B2 YAg(111) on top of hexagonal perovskite Ba5Nb4O15(0001)
functional: r2SCAN+rVV10
remark: this method failed a lab check: work of separation
work of separation: 2.09 J/m²